{"compound": "first-order saddle point on the gas-phase ligand-exchange pathway from TiBr4 + GeH4 to TiHBr3 + GeH3Br", "system": "on the singlet potential energy surface", "method": "ωB97X-D3(BJ)", "forming Ge–Br bond length [Å]": 2.58, "Ge–Br Mayer bond order (forming bond)": 0.52}